hydroxylated m-ZrO2(001) surface at a bridging OH coverage of 7.5 nm⁻², band of the bend of OH bonded to two Zr (the highest in wavenumber of 4 such; one mode per cell) at the reacting site after the step O-H* + HfCl4 → O-HfCl3* + HCl, 1.1 nm² cell by DFT (PBEsol) (remark: such values missed their lab check in r2SCAN+rVV10; the product may have lower forms) => harmonic wavenumber 1172 cm-1
amorphous In-Zn oxide (In:Zn = 1:3), Zn atom (bonded to 4 O; 3.25 Å from the defect) at an O vacancy holding one H (charge -1; as H on metal; the missing O was bonded to 1 In and 3 Zn; nearest metals In at 1.5 Å, Zn at 1.8 Å, Zn at 1.9 Å, Zn at 2.2 Å and In at 3.3 Å) by DFT (r2SCAN) (remark: not checked against measurements; a learned potential made the glass; it may ionize in a larger cell; metals trap two of the electrons, and in HSE06 such forms are almost never as stable as charge +1; without the cell's charged background, about 0.2 eV higher per unit of positive charge; with the core hole its sign may differ) => initial-state Zn 1s binding-energy shift (relative to its element's mean in the defect-free film) -0.14 eV, initial-state Zn 1s binding-energy shift (relative to the same atom without the defect) -0.32 eV
Ga7AlAs8 (gallium aluminum arsenide) (space group F-43m, cubic), interstitial phosphorus atom, an ordered alloy by DD-RSH-CAM (remark: a lower state may be missing; this method missed its lab check) => highest stable charge 1 e, lowest stable charge -1 e
Mo-site Ag in free-standing 2H-MoSe2 single layer by hybrid DFT (HSE06) (remark: such sites, shapes and spins missed their lab check) => net spin moment (charge -1) 4 μB, distance from the Ag atom to its nearest neighbour, Se (charge -1) 2.59 Å, Bader charge of the Ag atom (charge -1) 0.33 e, distance from the Ag atom to its nearest neighbour, Se (charge -2) 2.57 Å, Bader charge of the Ag atom (charge -2) 0.33 e
otherwise H-covered Si(110), gain peak (mostly the Ge-H stretch of GeH bonded to Ge and two Si) in the infrared difference spectrum (after less before, reacting groups only, field normal to the surface, 20 cm-1 line width) of the step SiH3CH3(g) → SiH2CH3* + H* (at two bonded surface atoms (bare Ge and bare Ge)), 1.3 nm² cell by r2SCAN+rVV10 (remark: not checked against measurements; the product may have lower forms) => infrared intensity gained (per cell, as that of one line of the same height) 14 km/mol
first transition state in the aqueous cleavage of the Si-H bond of Si(SiH3)2(OH)-H (a cluster model of silicon) by HF2⁻ with NH4⁺, 3 further explicit waters, etchant at 1 mol/L, its parts already together, associative path; at this point: Si-F forms and 2 H transfers by B3LYP-D4/C-PCM => Si-H distance (bond to the leaving group) 1.514 Å, magnitude of the imaginary frequency 114 cm-1, Si-F distance (forming bond) 2.252 Å, angle between the forming bond and the bond to the leaving group 177 degrees
alpha-Al2O3 (space group R-3c), Mo on Al's site, charge -1, spin 1, about C3 symmetry, nucleus: O with 3 Al at 1.80 to 1.93 Å and 1 Mo at 2.10 Å, 2.1 Å from the atom with the most spin, mean of 3 alike by DD-PBE0 on HSE06 geometries => isotropic ¹⁷O hyperfine coupling a 0.01 MHz, axial ¹⁷O hyperfine coupling b (A∥ = a + 2b) 1.64 MHz, quadrupole coupling eQVzz/h of ¹⁷O 2.46 MHz, net spin on the atom (in its Voronoi cell) 0.064 electrons
thermal ALD of W on W(110) using WF6 and H2O, doses: 10 Pa for 2 s then 100 Pa for 10 s, with 5 s purges by a mean-field microkinetic model on rev-vdW-DF2 (worse than guessing on published processes) (remark: this model missed its lab check; saturation is unsure, as dense layers rebuild the surface; no growth of W, with solid W17O47 favoured; that may be false, as this functional puts deposition too far uphill) => net W growth per cycle (100 °C) 0.00 atoms/nm², net W growth per cycle (200 °C) 0.00 atoms/nm², net W growth per cycle (300 °C) 0.00 atoms/nm², net W growth per cycle (400 °C) 0.00 atoms/nm²
Al(CH3)2Cl adsorbed on Al-terminated Al3Ti(110) precovered with 6.4 I per nm², 1.4 nm² cell by RPBE//rev-vdW-DF2 (remark: the same calculation in rev-vdW-DF2 missed its lab check on clean surfaces; the surface itself rearranges; the layer rearranges into a lower form than its reference; an adsorbed state may be short-lived; an adsorbate has partly split; it binds differently on the clean surface) => change in adsorption energy from the clean surface (positive if weaker) 0.75 eV
amorphous GaZnO_x (Ga/Zn = 2/1), O atom (bonded to 2 Ga and 1 Zn; 3.06 Å from the defect) at an O vacancy with one H 3.5 Å away (charge -1; as H on metal; the missing O was bonded to 2 Ga and 1 Zn; the metals nearest to the vacant site are Ga at 1.3 Å, Ga at 1.8 Å, Zn at 2.1 Å, Ga at 3.2 Å and Ga at 3.5 Å) by DFT (r2SCAN) (remark: not checked against measurements; a learned potential made the glass; metals trap two of the electrons; without the cell's charged background, about 0.2 eV higher per unit of positive charge; with the core hole its sign may differ) => initial-state O 1s binding-energy shift (relative to its element's mean in the defect-free film) 0.17 eV, initial-state O 1s binding-energy shift (relative to the same atom without the defect) -0.34 eV
tungsten vacancy near the interface of amorphous HfO2 on monolayer WS2, 3.1 Å into the monolayer WS2 from interface 2, at a site bonded to 6 S by HSE06+D3(BJ) (remark: one site in one model; the carrier is trapped on other atoms nearby) => net spin moment (charge state +1) 1 μB, shortest distance across the vacancy, S-S (charge state +1) 2.88 Å, largest Hirshfeld spin of one atom, on W (charge state +1) 0.30 μB
otherwise clean GaP(110), reaction H2(g) + CH3* → H* + CH4(g) (exchange with a surface group; the molecule's H atom bonds to the surface group's C atom, and the rest of the molecule stays on the surface) at a surface Ga atom, a neighbouring P bears H, 1.25 nm² cell by r2SCAN+rVV10 (remark: its k-points omit Γ, so the gap may be too wide) => lowest unoccupied level of the slab (after the step, with any gaseous product gone, relative to vacuum) -3.81 eV
fluorinated rutile SnO2(110), with 4.7 terminal F and 4.7 bridging F per nm², etch step *SnF2 + *O + HF(g) + HF(g) → *SnF2-F + *O-H + HF(g) (HF splitting its H-F bond over SnF2 and O, with a second HF as the proton's relay), at a site with one Sn that starts bonded to O at 2.02, O at 2.02, O at 2.03, O at 2.03, F at 2.08 and F at 2.08 Å, 1.29 nm² cell by HSE06-D3(BJ)//r2SCAN+rVV10 (remark: not checked against measurements; sensitive to the slab's thickness) => co-adsorption energy of both molecules before reaction (negative if bound) -0.77 eV, reaction energy (from the separated reactants to the separated products) 1.04 eV, reaction energy (from the separated reactants to the adsorbed products, before desorption) 0.48 eV, desorption energy of the gaseous product 0.56 eV
GaN (gallium nitride), defect pair of a gallium-site vacancy and calcium substituting for gallium, net spin 0 μB at charge 0 and 1 μB at charge -1 by hybrid DFT (HSE06) => mass-weighted displacement ΔQ between the charge states (0/-1) 2.21 amu^½ Å, largest displacement of an atom between the charge states (0/-1) 0.13 Å
gas-phase dissociation Ta(CH2SiMe3)Cl4 → Ta(CH2SiMe3)Cl3 + Cl by ωB97M-V//ωB97X-D3(BJ) (remark: not checked against measurements) => bond dissociation energy at 0 K 3.84 eV
SiCl4 adsorbed on Ni/Si-terminated NiSi(111) precovered with 1.7 CH2CHCH2 per nm², 1.16 nm² cell by rev-vdW-DF2 (remark: this method missed its lab check on clean surfaces) => adsorption energy (negative if bound) -0.46 eV, change in adsorption energy from the clean surface (positive if weaker) -0.05 eV
rutile (TiO2), defect pair of an interstitial hydrogen atom and aluminum substituting for titanium, charge 0, C1 symmetry, local vibrational mode: the highest of 2, mainly a stretch of O-H by DFT (r2SCAN) (remark: the perfect host has unstable modes in r2SCAN) => isotope shift of the harmonic wavenumber (D in place of the defect's H) -968.4 cm-1, harmonic H/D wavenumber ratio (D in place of the defect's H) 1.375, isotope shift of the harmonic wavenumber (¹⁸O in place of ¹⁶O at an O 0.98 Å from the defect's H) -11.2 cm-1
Ta5N6 (tantalum nitride) (space group P63/mcm, hexagonal), titanium diffusing interstitially by RPBE on r2SCAN geometries (remark: not checked against measurements; a lower path may be missing; may be a little too low, as the path may rely on the cell's periodic images) => migration barrier (within the (001) plane) 3.98 eV, upper bound on the migration barrier (in all three dimensions) 6.93 eV, solution energy at the highest saddle (against bulk Ti) 4.02 eV
aqueous conversion of [Hf(C5HF6O2)(OH)3(H2O)] (distorted octahedral, singlet, ligand bound by 2 carbonyl O) to [Hf(C5HF6O2)(OH)3(H2O)2] (capped octahedral, singlet, ligand bound by 2 carbonyl O), balanced by liquid water; ligand, in any protonation state: hexafluoroacetylacetonate by ωB97M-V/SMD//B3LYP-D4 with no outer waters (remark: not checked against measurements) => standard Gibbs energy change at 25 °C 15.6 kJ/mol
a-SiO2 surface at a coverage of 4.1 OH/nm², band of the antisymmetric C-H stretch of CH2 bonded to C and N (mixed with the antisymmetric C-H stretch of CH3 bonded to N; one mode per cell) at the reacting site after the step (O)2Hf(NEtMe)2* + H2O → (O)2Hf(NEtMe)(OH)* + HNEtMe (earlier: Hf(NEtMe)4 binds at O-H and loses NEtMe as HNEtMe, then the grafted group loses NEtMe as HNEtMe to another O-H), 1.5 nm² cell by r2SCAN+rVV10 (remark: not checked against measurements; one small patch, and a learned potential made the glass; the product may have lower forms) => infrared intensity (per cell, field normal to the surface) 7.1 km/mol
B adatom on Rh(100) by DFT (PBEsol) (remark: the same calculation in r2SCAN+rVV10 missed its lab check on barriers; the saddle lies beneath the surface) => hopping diffusion barrier in the easiest direction 1.384 eV
SiH3N(CH3)2* → SiH2N(CH3)2* + H* step on Si-terminated t-MoSi2(112) at a C6H6 precoverage of 1.8 nm⁻², 1.65 nm² cell by rev-vdW-DF2 (remark: this method missed its lab check on clean surfaces' barriers; the barrier may be too high, as the path starts above the reactants' lowest state; the clean surface's cell may differ in width) => energy of the transition state less that on the clean surface, both relative to the gas 0.77 eV
Ge(110) with a monolayer of H (one on each outermost Ge atom), etch step (*Ge)(*GeH)2Ge• + CH2F2(g) → (*Ge)(*GeH)2GeF + CH2F(g) (the dangling bond taking F from CH2F2), 1.36 nm² cell by transition-state theory on HSE06-D3(BJ)//r2SCAN+rVV10 with a ωB97M-V cluster correction (remark: r2SCAN+rVV10 missed its lab check on barriers; semilocal DFT tends to lower or remove radicals' barriers) => log10 of the rate of crossing the barrier in s⁻¹ (from the gas at 1 Torr, per free site, 25 °C) -21.2, log10 of the rate of crossing the barrier in s⁻¹ (from the gas at 1 Torr, per free site, 250 °C) -10.8, log10 of the rate of crossing the barrier in s⁻¹ (from the gas at 1 Torr, per free site, 600 °C) -4.9, log10 of the rate constant of crossing the barrier in s⁻¹ (from the adsorbed state, 25 °C) -13.1
a-InGaZnO (In:Ga:Zn = 4:2:3), In atom (with a share of the trapped electrons; neighbours O at 2.18, 2.19, 2.20 and 2.30 Å; nearest metal In at 3.03 Å; 1.41 Å from the defect) at an O vacancy with one H 3.4 Å away (charge -1; as H on metal; the missing O was bonded to 1 In, 1 Ga and 2 Zn; the metals nearest to the vacant site are In at 1.4 Å, In at 2.1 Å, In at 2.1 Å, Zn at 3.0 Å and Ga at 3.4 Å) by DFT (r2SCAN) (remark: a learned potential made the glass; metals trap two of the electrons, and in HSE06 such forms are almost never as stable as charge +1) => gain of s electrons in the atom's sphere (relative to the same atom without the defect) 0.14